{"formula": "adsorbate-free Ir(111)", "case": "surface Ir atom (bonded to 9 Ir, and to C of the adsorbate; 0.1 Å above the adsorbate-free surface's top heavy atom) beside reacted ZnEt2 (split into C2H5Zn (on Ir) and C2H5 (on Ir)), coverage 0.98 per nm²", "xc": "RPBE ΔSCF on r²SCAN+rVV10 geometries", "remark": "its lab check passed, but had no case like this; other products may be lower", "core-level Ir 4f7/2 binding energy (from the Fermi level, calibrated to one measured line) [eV]": 60.49, "core-level Ir 4f7/2 binding-energy shift (relative to the substrate's own line) [eV]": -0.32}